Simulation summary

Within r2SCAN+rVV10, C₇H₉NO₃ in P2₁/c, monoclinic is found to have a formation energy from the elements of -0.43 eV atom⁻¹.
C₂₆H₂₆Cu₂N₈O₈ in P1̄, triclinic was studied in r2SCAN+rVV10, where its elastic constant C11 equals 36.0 GPa, its elastic constant C12 equals 19.9 GPa, its elastic constant C13 equals 14.7 GPa, its elastic constant C22 equals 32.3 GPa, its elastic constant C23 equals 12.1 GPa and its elastic constant C33 equals 48.1 GPa.
Rb2Zn2SnTe4 in C2/m was studied in r2SCAN+rVV10, where its a-axis electron effective mass equals 0.23 m0, its electron effective mass along the b axis equals 0.25 m0 and its me* (⊥ ab) equals 21 m0.
Sc₅S₇ in C2/m, monoclinic was studied in r2SCAN meta-GGA, where its bulk modulus K equals 90 GPa.
Within r2SCAN meta-GGA, La8RuPd2C in P2/m is found to have an imaginary dielectric function ε2 (interband only) at 0.5 eV of 59, an imaginary dielectric function ε2 (interband only) at 0.75 eV of 40, an imaginary dielectric function ε2 (interband only) at 1 eV of 33, an imaginary dielectric function ε2 (interband only) at 1.25 eV of 27, an imaginary dielectric function ε2 (interband only) at 1.5 eV of 21 and an imaginary dielectric function ε2 (interband only) at 2 eV of 16.
BaLaAuSe3 in P21/m was studied in r2SCAN+rVV10, where its effective mass of holes in the b direction equals 0.37 m0, its mh at 4° to the (100) plane normal equals 6.6 m0 and its hole effective mass mh* at 4° from [001] equals 30 m0.
CaHfZn in P4/nmm, tetragonal was studied in r2SCAN meta-GGA, where its bulk modulus K equals 53 GPa.
Within r2SCAN meta-GGA, Y₁₂Cu₆Sn in Im3̄, cubic is found to have a σ_abs/V for a small spherical nanoparticle in water at λ = 400–700 nm of 22 μm²/μm³ and a σ_abs/V for a small spherical nanoparticle in water at λ = 700–1350 nm of 5.9 μm²/μm³.
Within r2SCAN meta-GGA, Hf2PtAl2 in P4/mbm is found to have a bulk resistivity times mean free path along the axis where the product is largest of 34.4 ×10⁻¹⁶ Ω m².
Sr₅Pt₃ in P4/ncc, tetragonal was studied in r2SCAN meta-GGA, where its Pt 5d orbital occupancy per atom equals 9.6 and its occupied Pt 5d band center relative to the Fermi level equals -2.60 eV.
C₆H₁₈N₈O₆S₂ in P1̄, triclinic was studied in r2SCAN+rVV10, where its effective mass of electrons (16° from the normal to the a–c plane) equals 1.5 m0, its me* at 14° from c equals 2.4 m0 and its electron m* at 9° relative to the a axis equals 4.9 m0.
Rb3Y2PuSe6 in C2/m was studied in r2SCAN+rVV10, where its distance between the nearest yttrium and selenium atoms equals 2.89 Å, its distance between the nearest plutonium and selenium atoms equals 2.94 Å and its distance between the nearest rubidium and selenium atoms equals 3.39 Å.